DFT results

Calculations on a CuS₂(010) slab [Pnnm, #58] (terminated by S over Cu) with r²SCAN yield a work function Φ of 5.30 eV.
With r²SCAN, we obtain for the (102) surface of CaV4O10 [Aem2] (ending in half a plane of O over VO and O) a work function Φ of 6.36 eV.
With r²SCAN, we obtain for a 6-MnP₄(010) slab [P-1, #2] (terminated by a half-occupied layer of P over P) a work function Φ of 4.94 eV.
With r²SCAN, we obtain for the (10-10) surface of HoCd2 [P6/mmm] (ending in Cd over Ho) a work function Φ of 4.42 eV.
Calculations on a NiIrF₆(0001) slab [P-31c, #163] (terminated by Ni over 3 F) with r²SCAN yield a work function Φ of 7.78 eV.
With r²SCAN, we obtain for an Y₄IrIn(100) slab [F-43m, #216] (terminated by a half-occupied layer of In over 2 Ir) a work function Φ of 3.75 eV.
Calculations on a GeVO₂(0001) slab [R-3m, #166] (terminated by Ge over O) with r²SCAN yield a work function Φ of 3.28 eV.
With r²SCAN, we obtain for a La₂Pd₂AsPO₂(001) slab [P4mm, #99] (terminated by La over 2 O, La and P) a work function Φ of 3.19 eV.
Calculations on an Y₅Ta₂O₁₂(001) slab [C2/m, #12] (terminated by 2 O over Y) with r²SCAN yield a work function Φ of 2.65 eV.
Calculations on a Sc₂RuAl₃(10-11) slab [P6₃/mmc, #194] (terminated by Sc over 2 Al) with r²SCAN yield a work function Φ of 3.92 eV.
Calculations on a Sr₃Zn₄Ge₄(114) slab [Immm, #71] (terminated by Ge over Ge and SrZn) with r²SCAN yield a work function Φ of 3.57 eV.
With r²SCAN, we obtain for a TiAl3-type TaPd₃(101) slab (terminated by a half-occupied layer of Pd over Pd and Ta) a work function Φ of 4.54 eV.
Calculations on a SrAu₂Sn₂(001) slab [P4/nmm, #129] (terminated by a half-occupied layer of Au over Sr) with r²SCAN yield a work function Φ of 3.52 eV.
Calculations on the (001) surface of Y2PdCuAl4 [Amm2] (ending in Y over 2 Al and Pd) with r²SCAN yield a work function Φ of 2.85 eV.
Calculations on a V₂GeC MAX phase(0001) slab (terminated by Ge over V) with r²SCAN yield a work function Φ of 5.46 eV.
Calculations on a Nb₃Cr₃N(111) slab [Fd-3m, #227] (terminated by 3 Cr over 3 Nb) with r²SCAN yield a work function Φ of 4.20 eV.
With r²SCAN, we obtain for a Ba₄Nb₁₄O₂₃(010) slab [Cmmm, #65] (terminated by Nb₄O₅ over Nb₄O₅) a work function Φ of 3.28 eV.
Calculations on a LaCuSi(0001) slab [P6₃/mmc, #194] (terminated by La over CuSi) with r²SCAN yield a work function Φ of 3.24 eV.
Calculations on a La₂CuAuAl₆(112) slab [P4mm, #99] (terminated by CuAu over La₂Al₄) with r²SCAN yield a work function Φ of 3.83 eV.
Calculations on a BaIrGe₃(101) slab [I4mm, #107] (terminated by Ba over Ge and Ir) with r²SCAN yield a work function Φ of 1.82 eV.
Calculations on an Y₂Zn₃Ge(010) slab [Fmmm, #69] (terminated by YZnGe over YZn₂) with r²SCAN yield a work function Φ of 4.07 eV.
Calculations on the (001) surface of Mn3Co4Si [I4/mmm] (ending in 2 Co over 2 Mn) with r²SCAN yield a work function Φ of 4.17 eV.
Calculations on an ordered ScIn₀.₇₅Al₀.₂₅(100) slab [P4/mmm, #123] (terminated by In₃Al over 4 Sc) with r²SCAN yield a work function Φ of 4.20 eV.
With r²SCAN, we obtain for a Zr₆In₂N(110) slab [Fm-3m, #225] (terminated by Zr₂In₂N over 4 Zr) a work function Φ of 3.62 eV.